Calculated properties

Fe₃B₂ [P4/mbm] by r²SCAN => magnetic moment per atom 1.44 μB per atom
Ac2FeAlO6 [Fm-3m] by harmonic phonons (r²SCAN, with PBEsol+U's Born charges) => lowest optical phonon frequency ω_opt(Γ) in r2SCAN (< 0 if imaginary) -50 1/cm, max. phonon frequency at q = 0 (r2SCAN, without NAC) 735 1/cm, lowest phonon frequency at cell-doubling wave vectors from r2SCAN (negative values denote imaginary modes) 71 1/cm, softest unstable phonon frequency calculated with the r2SCAN functional (negative, or 0 if there is none) -50 1/cm, maximum phonon frequency (r2SCAN) 735 1/cm
Bi₂Sr₄Te [I-42d], (100) facet by r²SCAN => E_vac − E_VBM 3.76 eV
BaLiP [P4/nmm] by HSE => theoretical smallest direct band-gap energy E_g,dir 0.84 eV, theoretical band gap with SOC 0.78 eV, D_calc 3.97 g/cm³, decomposition energy (negative if stable) -40 meV/atom
In₄HgGe₄Si₅As₆ [Cc] by r²SCAN => donor level depth E_C − E_D (hydrogenic model) 2.0 meV, donor Bohr radius 206.5 angstrom, static relative permittivity ε_r screening a point charge 17.6
SnSrSi₅N₈ [Pmn2₁] by HSE => theoretical smallest direct band-gap energy E_g,dir 3.41 eV, D_calc 4.18 g/cm³
Zn2SnSiP4 [I-4] by r²SCAN => hole effective mass in the heaviest direction 0.47 m0, energy separation between the highest and second-highest valence bands at the VBM k-point 0.00 eV, minimum VB1–VB2 splitting over states near the VBM 0.00 eV, abs(E_v↑ − E_v↓) 0.00 eV
Be₃ZnLiAsTe₃ [P3m1], (0001) facet by r²SCAN => specific surface energy 0.33 J/m^2